Simulation summary

According to PBE+D3(BJ), monoclinic Mg2GeSiO6 (Cc) (applied [100]–[010] shear of +1.5%) has an effective mass of electrons of 0.43 m_0.
At the GGA-PBEsol level, rhombohedral yttria (R-3c) (+0.75% isotropic strain within the (0001) plane) shows an effective mass of electrons of 0.48 m_0.
At the r²SCAN level, trigonal LaAlSc2O6 (P-3m1) shows an effective mass of electrons of 0.86 m_0.
According to rev-vdW-DF2, trigonal palladium thiophosphate (P-3m1) (-1.5% isotropic strain within the (0001) plane) has an effective mass of electrons of 1.00 m_0.
At the DFT-LDA level, brucite-type CdH2O2 (uniaxially strained by +4.5% along [11-20]) shows an effective mass of electrons of 0.30 m_0.
At the r²SCAN level, a two-dimensional structure of ordered Ga2Se1.5Te1.5 shows an effective mass of electrons of 0.27 m_0.
At the r²SCAN level, wurtzite MgO (P63mc) (+3% biaxial strain in the (11-20) plane) shows an effective mass of electrons of 0.36 m_0.
At the GGA-PBE level, Sn2Zn5S6Se (R3m) (remark: doubtful: the gap is so narrow that the bands may be inverted) shows an effective mass of electrons of 0.87 m_0.
At the GGA-PBEsol level, monoclinic GeHf2N4 (Pm) (remark: doubtful) shows an effective mass of electrons of 0.40 m_0.
When unstrained CuAlS2 (I-42d) is measured, the electron mass is 0.12 m_e (single crystal, exciton reflectivity analysis). At the PW91 level, chalcopyrite copper aluminum sulfide (uniaxially strained by +4.5% along [100]) shows an effective mass of electrons of 0.20 m_0.
According to GGA-PBEsol, trigonal ordered Mg0.25Zn0.75O (P3m1) has an effective mass of electrons of 0.20 m_0.
According to WC, rhombohedral GaAlO3 (R3m) (-1.6% isotropic strain within the (11-20) plane) has an effective mass of electrons of 0.29 m_0.
At the DFT-LDA level, monoclinic scandium tantalate (P2_1) shows an effective mass of electrons of 1.93 m_0.
According to revPBE, Al3P2As (P3m1) has an effective mass of electrons of 0.33 m_0.
According to GGA-PBE, a two-dimensional structure of W3S5Te (remark: doubtful) has an effective mass of electrons of 0.63 m_0.
According to GGA-PBEsol, SnGe2O6 (C2) (+2% biaxial strain in the (010) plane, other dimensions held) has an effective mass of electrons of 0.40 m_0.